DFT results

Within LDA, ordered Hf0.25Ti0.75Si0.5Ge0.5 in Fmmm is found to have a DOS within ~0.4 eV of EF of 0.648 states/eV per atom.

Within GGA-PBE, Co_Au in Au (1-in-27 replacement) is found to have a DOS within ~0.4 eV of EF of 0.459 states/eV per atom, an electron spin polarization in an energy window around EF of -25.55 %, a total magnetization of the cell of 2.198 Bohr magnetons and a largest local spin magnetic moment μ_spin of 2.050 Bohr magnetons.

Neutral Si_W (next to 10 Si) in Ge2MoSi4W2 in Cm (simulation box of 27 atoms) was studied in GGA-PBEsol, where its DOS within ~0.4 eV of EF equals 0.311 states/eV per atom.

Within LDA, ordered Ga0.5Al0.5 in R-3m (remark: doubtful) is found to have a DOS within ~0.4 eV of EF of 0.366 states/eV per atom.

Within GGA-PBE, NbP3TaW in P3m1 is found to have a DOS within ~0.4 eV of EF of 0.344 states/eV per atom.

Within LDA, neutral Co_i in Ba2CoO6W in Fm-3m (simulation box of 30 atoms) (remark: doubtful) is found to have a DOS within ~0.4 eV of EF of 0.330 states/eV per atom and an electron spin polarization in an energy window around EF of -81.13 %.

ScVSi2S2 in P4mm was studied in GGA-PBE, where its DOS within ~0.4 eV of EF equals 0.452 states/eV per atom.

Al_Si (next to 4 Ni) in CoNiSi4 in R-3m (x_Al = 12.5%) was studied in GGA-PBEsol, where its DOS within ~0.4 eV of EF equals 0.270 states/eV per atom.

Within optB88-vdW, Al4C6HfNb in C2/m is found to have a DOS within ~0.4 eV of EF of 0.496 states/eV per atom.

Within PBE+D3(BJ), Sb substituting for W in WVS2Se2 in P3m1 (1 in 4) is found to have a DOS within ~0.4 eV of EF of 0.464 states/eV per atom, an electron spin polarization in an energy window around EF of -16.49 %, a total magnetization of the cell of 2.504 Bohr magnetons and a largest local spin magnetic moment μ_spin of 0.619 Bohr magnetons.

Al_Sn in Ge3Si2Sn in P3m1 (1-in-4 replacement) was studied in r²SCAN, where its DOS within ~0.4 eV of EF equals 0.093 states/eV per atom.

Ta8N5 in P4/mmm was studied in r2SCAN+rVV10, where its DOS within ~0.4 eV of EF equals 0.493 states/eV per atom.